Sc2AuCuGe2 (#156)
functional: PBEsol
bulk modulus B: 114 GPa

InGa2N3 (P3m1), -1.2% biaxial strain in the (0001) plane
functional: MN15-L
computed Eg (direct): 0.675 eV